Calculated properties

At the r2SCAN+rVV10 level, Br1 Cs2 I5 Pd1 in Fmm2, No. 42 shows an enthalpy of formation of -0.97 eV atom⁻¹.
According to r2SCAN+rVV10, Pb(OH)₂·H₂O in P2₁, No. 4 has an enthalpy of formation of -1.10 eV atom⁻¹.
According to r²SCAN, SrFeN2 in I-42d has an enthalpy of formation of -0.48 eV atom⁻¹.
According to PBE, F5 Ga1 Tl2 in P2₁/m, No. 11 has an enthalpy of formation of -2.24 eV atom⁻¹.
At the r2SCAN+U+rVV10 level, vanadium(II) fluoride in P2₁2₁2, No. 18 shows an enthalpy of formation of -2.98 eV atom⁻¹.
According to r2SCAN+rVV10, Cl1 Gd1 O4 W1 in C2/m, No. 12 has an enthalpy of formation of -2.83 eV atom⁻¹.
At the PBE level, V6SnSi in Pm-3 shows an enthalpy of formation of -0.24 eV atom⁻¹.
According to rev-vdW-DF2, Br2 Se1 Th1 in C2/m, No. 12 has an enthalpy of formation of -1.75 eV atom⁻¹.
In experiments on BeCO3 (phase not stated), the formation enthalpy is -245 kcal/mol, or -2.12 eV/atom (298.15 K). At the r²SCAN level, beryllium carbonate in C222₁, No. 20 shows an enthalpy of formation of -1.95 eV atom⁻¹.
In experiments on InBr3 (C2/m), the formation enthalpy is -429 kJ/mol (298 K). At the r2SCAN+rVV10 level, indium(III) bromide in C2/m, No. 12 shows an enthalpy of formation of -1.01 eV atom⁻¹.
According to PBEsol, Al1 Au1 La1 in Pnma, No. 62 has an enthalpy of formation of -0.75 eV atom⁻¹.
At the r²SCAN level, Ir4 K1 P2 Zn2 in P4/mmm, No. 123 shows an enthalpy of formation of -0.46 eV atom⁻¹.
When PbF2 (alpha, Pnma) is measured, the formation enthalpy is -676.97 kJ/mol (298.15 K). At the HSE06 level, lead fluoride in P31m, No. 157 shows an enthalpy of formation of -2.35 eV atom⁻¹.
According to HSEsol, I-copper tungsten sulfide has an enthalpy of formation of -0.40 eV atom⁻¹.
According to r²SCAN, wurtzite-derived Zn₂PN₃ has an enthalpy of formation of -0.55 eV atom⁻¹.
According to PBE, Mo1 S1 Ta1 in P4/nmm, No. 129 has an enthalpy of formation of -0.48 eV atom⁻¹.